First-principles data

Zn2HgTe3 (space group P3m1), +3.6% shear strain between [1-100] and [11-20] by DD-PBE0 -> calculated bandgap 0.7 eV
LiNaTe (space group P4/nmm) by optB88-vdW (remark: doubtful) -> electron effective mass 0.21 m_e
NaCuC2 (space group P4/mmm), -1% uniaxial strain along [100] by MACE-MPA-0 (machine-learned potential) -> cell volume per atom 18 Å3/atom
TlInTe2 (space group I-4m2), on the lattice of CsInTe2 by evGW0@r2SCAN -> calculated smallest direct gap 1.309 eV
AlIn2ScN4 (space group Amm2) by GGA-PBEsol -> ΔEf -0.8 eV per atom
Au3AgFr4S4 (space group C2/m) by r²SCAN -> cell volume per atom 36 Å3/atom
TlLi2AsBr6 (space group R-3) by PET-OMat-S (machine-learned potential) -> minimum optical phonon frequency ω_min at the Γ point (imaginary modes negative) 27.06 cm-1
TiZrHf2O8 (space group Cmm2), -1.2% biaxial strain in the (001) plane by GGA-PBEsol -> minimum optical phonon frequency ω_min at the Γ point (imaginary modes negative) 69.99 cm-1, average ε∞ 5.585, orientationally averaged refractive index in the long-wavelength limit 2.363
AuNb (space group P4/nmm) by MS-B86bl -> cell volume per atom 17 Å3/atom
V3CN2 (space group Immm) by PET-OMat-S (machine-learned potential) -> cell volume per atom 9 Å3/atom
Sr3Ga2SnSi (space group Imm2), +1.5% shear strain between [001] and [100] by r²SCAN -> minimum optical phonon frequency ω_min at the Γ point (imaginary modes negative) 58.77 cm-1
Rh4Ga3Ge (space group P4/mmm) by HSE -> cell volume per atom 14 Å3/atom
Ni2In (space group Fd-3m) by PET-OMat-S (machine-learned potential) -> polycrystalline shear modulus in the Voigt-Reuss-Hill approximation 37.11 GPa, Young's modulus (Voigt–Reuss–Hill average) 101.9 GPa, C11 172.3 GPa, C12 113.7 GPa, C44 43.47 GPa, Poisson's ratio (Voigt–Reuss–Hill average) 0.372
SrPdZnGa2 (space group I-4m2) by PET-OMAD-S (machine-learned potential) -> ΔEf -0.5 eV per atom
AlPd2Sr (space group P63/mmc) by SevenNet-l3i5 (machine-learned potential) -> cell volume per atom 22 Å3/atom
GaKSSe (space group C2/m) by evGW0@PBEsol -> calculated bandgap 2.6 eV